- CrB-type YGe, (010) surface plane: RPBE Ead of H using RPBE -0.35 eV
- beta-PbO in Pbcm, (100) surface: RPBE Ead of H using RPBE 1.34 eV
- orthorhombic MnFeB3 in Cmcm, (131) surface plane: RPBE Ead of H using RPBE -0.40 eV, ΔE_ads(CH3) at the RPBE level 0.34 eV, DFT-RPBE adsorption energy of atomic hydrogen minus that of CH3 -0.74 eV
- orthorhombic Tl2CdTe2 in Ibam, (010) surface plane: RPBE (remark: relaxed again to a volume 15% larger than its try's) Ead of H using RPBE 1.63 eV
- Heusler MgNi2In in Fm-3m, (110) surface plane: RPBE Ead of H using RPBE -0.492 eV, ΔE_ads(CO) at the RPBE level -1.43 eV, DFT-RPBE adsorption energy of atomic hydrogen minus that of CO 0.94 eV
- Zr4In2N in I41/amd, (001) surface: RPBE Ead of H using RPBE -0.056 eV
- orthorhombic W2Si in Fddd: RPBE Ead of H using RPBE -0.67 eV, ΔE_ads(OH) at the RPBE level -1.175 eV, DFT-RPBE adsorption energy of atomic hydrogen minus that of OH 0.51 eV
- monoclinic TiNb5C4 in C2/m, (100) surface plane: RPBE Ead of H using RPBE -0.94 eV, Ead of N using RPBE -3.55 eV, difference in energy of adsorption (H minus N) at the GGA-RPBE level 2.604 eV